DFT results

ZrSe<sub>2</sub>Br<sub>2</sub> (C2/m, monoclinic) (under biaxial strain of -1.2% in the (001) plane) was studied in MACE-MPA-0+D3(BJ) (machine-learned potential), where its elastic strain energy equals 2.060 meV/atom and its half-trace of the in-plane stress tensor (compression negative) equals -1.020 GPa.

Within r²SCAN+D3(BJ)-ATM, Zr<sub>3</sub>S<sub>3</sub>Se<sub>2</sub>Te (Cm, monoclinic) (under biaxial strain of -0.75% in the (001) plane) is found to have an elastic strain energy of 1.345 meV/atom and a half-trace of the in-plane stress tensor (compression negative) of -1.036 GPa.

Within GAM, Ba2Zn2AsSbF2 (P4mm) (-1% uniaxial strain along [100]) is found to have an elastic strain energy of 0.610 meV/atom and an applied uniaxial stress (σ > 0 for tension) of -0.745 GPa.

Within PBEsol, wurtzite carborundum (under +3% shear between [1-100] and [11-20]) is found to have an elastic strain energy of 5.698 meV/atom and a shear stress of 5.883 GPa.

Within PBEsol, Li<sub>4</sub>HF<sub>3</sub> (Pm-3m, cubic) (under +2.25% shear between [110] and [001]) is found to have an elastic strain energy of 0.735 meV/atom and a shear stress of 1.298 GPa.

spinel CdIn2O4 (Fd-3m) (+1.2% biaxial strain in the (111) plane) was studied in SOGGA11, where its elastic strain energy equals 2.200 meV/atom and its half-trace of the in-plane stress tensor (compression negative) equals 2.412 GPa.

Within PET-OMat-S (machine-learned potential), Mo<sub>3</sub>WN<sub>2</sub> (Pmm2, orthorhombic) (-1% [001] uniaxial strain) is found to have an elastic strain energy of 1.251 meV/atom and an applied uniaxial stress (σ > 0 for tension) of -3.245 GPa.

Within CHGNet 0.3.0+D3(BJ) (machine-learned potential), strontium metavanadate (C2/m, monoclinic) (under biaxial strain of +2.4% in the (010) plane) is found to have an elastic strain energy of 3.404 meV/atom and a half-trace of the in-plane stress tensor (compression negative) of 1.543 GPa.

YScAg4 (C2/m) (+0.5% biaxial strain in the (010) plane) was studied in SevenNet-0 (machine-learned potential), where its elastic strain energy equals 0.223 meV/atom and its half-trace of the in-plane stress tensor (compression negative) equals 0.339 GPa.

Within HSE06, In<sub>3</sub>Ga<sub>2</sub>P<sub>2</sub>Sb<sub>3</sub> (R3m, rhombohedral) ([0001] axis strained by +1%, remaining dimensions unchanged) is found to have an elastic strain energy of 1.005 meV/atom and an applied uniaxial stress (σ > 0 for tension) of 1.108 GPa.

ScBiS<sub>2</sub> (C2/c, monoclinic) (-2.4% [010] uniaxial strain) was studied in HSE06 (remark: doubtful), where its elastic strain energy equals 4.122 meV/atom.

Within rigid-ion Morse (force field), alpha-PbO2-type GeO2 (Pbcn) (+5.4% shear strain between [001] and [010]) is found to have an elastic strain energy of 10.37 meV/atom and a shear stress of 6.442 GPa.

Sn<sub>2</sub>Si<sub>3</sub>Ge<sub>5</sub> (R3m, rhombohedral) (under +1.5% shear between [0001] and [1-100]) was studied in LDA, where its elastic strain energy equals 0.698 meV/atom and its shear stress equals 0.648 GPa.

Within PET-MAD-S 1.6 (machine-learned potential), AuLiCuPSe<sub>4</sub> (I-4, tetragonal) ([001] axis strained by +1.5%, remaining dimensions unchanged) is found to have an elastic strain energy of 0.973 meV/atom and an applied uniaxial stress (σ > 0 for tension) of 0.914 GPa.

CsK2Rb2F5 (C2/m) (-3% uniaxial strain along [001]) was studied in r²SCAN+D3(BJ)-ATM, where its elastic strain energy equals 1.519 meV/atom and its applied uniaxial stress (σ > 0 for tension) equals -0.719 GPa.

CrB-type YGe (Cmcm) (-3.6% uniaxial strain along [100]) was studied in PBEsol (remark: doubtful), where its elastic strain energy equals 11.17 meV/atom.